Computed values

N adatom on the bare α-MoO3(010) surface, surface concentration 0.77E14 cm-2 by rev-vdW-DF2//r²SCAN+rVV10 (remark: not checked against measurements; at best metastable, as a reacted form is lower in r2SCAN+rVV10; a bond of the surface opens) -> electronic adsorption energy ΔE_ads, exothermic negative -2.51 eV, energy of adsorption from half an isolated N2 molecule 2.64 eV
diamond-cubic Ge in Fd-3m, vacancy of Ge, at the measured lattice, charge -3, spin 1/2, about C1 symmetry, nucleus: Ge with 4 Ge at 2.45 to 2.48 Å, 7.53 Å from the atom with the most spin by r²SCAN on HSE06 geometries (remark: probably depends on the cell's size; sensitive to the k-mesh) -> atomic spin population (Voronoi partitioning) 0.031 electrons
Hf(N(CH3)2)2(NH3)Cp adsorbed on Hf/N-terminated HfN(100) by rev-vdW-DF2 (remark: this method missed its lab check; the program warned about an electronic state) -> ΔE_form (ref. Hf(s), CH4(g), NH3(g), H2(g)) 4.97 eV
adsorbate-free Co(0001) surface, ordered monolayer of the phosphonic acid C8H19O3P (R-PO(OH)2 → RPO3* + H2, R = octyl), molecular coverage 4.76 nm⁻², 1 per periodic cell by rev-vdW-DF2 (remark: not checked against measurements; uncertain by about 0.2 μB) -> change in spin moment of the ferromagnetic slab upon adsorption 0.6 μB per molecule
surface step C2H5* + O* → CH3CH* + OH* on the (0001) face of ruthenium by rev-vdW-DF2 (remark: not checked against measurements) -> ΔE of reaction with adsorbates at infinite separation 0.28 eV
amorphous In-Ga oxide (In:Ga = 1:5), O atom (bonded to 3 Ga; 3.00 Å from the defect) at interstitial H (charge +1; as a hydroxyl; nearest metals Ga at 2.4 Å, Ga at 2.5 Å, In at 2.7 Å, Ga at 2.8 Å and Ga at 3.0 Å) by r2SCAN (remark: not checked against measurements; a learned potential made the glass; without the cell's charged background, about 0.2 eV higher per unit of positive charge; with the core hole its sign may differ) -> initial-state contribution to the O 1s binding energy shift from the average over O atoms in the defect-free film -0.21 eV, O 1s BE shift (initial state only, same atom, defective minus pristine) 0.18 eV
bare amorphous Al2O3, Cl atom (bonded to Hf; Cl-Hf 2.35 Å) of intact adsorbed HfCl4, coverage 0.90 per nm² by r²SCAN ΔSCF on r²SCAN+rVV10 geometries (remark: not checked against measurements; one small patch, and a learned potential made the glass; at best metastable, as a reacted form is lower) -> Cl 2p3/2 XPS chemical shift referenced to the Cl atom bonded to Hf in the free HfCl4 molecule -2.04 eV, Cl 2p3/2 BE shift, initial-state part (reference: Cl bonded to Hf in gas-phase HfCl4) -1.15 eV, final-state contribution to the Cl 2p3/2 core-level shift relative to Cl bonded to Hf in gas-phase HfCl4 -0.89 eV
bare Mo(110), reaction NH2* → NH* + H* (ligand's decomposition on a metal; following NH3 → NH2* + H), 1.12 nm² cell by transition-state theory on rev-vdW-DF2//r²SCAN+rVV10 -> log10 of the rate coefficient for crossing the barrier, in s⁻¹, at 100 °C 8.2, log10 of the rate coefficient for crossing the barrier, in s⁻¹, at 200 °C 9.2, log10 of the rate coefficient for crossing the barrier, in s⁻¹, at 300 °C 9.8, log10 of the rate coefficient for crossing the barrier, in s⁻¹, at 400 °C 10.3